First-principles data

At the DFT-PBEsol level, an As-for-Si substitution (site 1 of 4) in Ge3Si in P3m1 (site fraction 1/12) shows a substitution energy of 0.41 eV.